Calculated properties

At the r²SCAN+rVV10 level, a surface Ta atom (bonded to 6 N; 2.9 Å below the surface's top heavy atom; one of 12 alike) of bare θ-TaN(0001), ending in Ta shows a distance from Ta to its nearest bonded N neighbour of 2.20 Å and a distance from Ta to its farthest bonded N neighbor of 2.23 Å.